MgPbSSe [R3m, rhombohedral]; HLE17; mean electron mass: 0.36 electron masses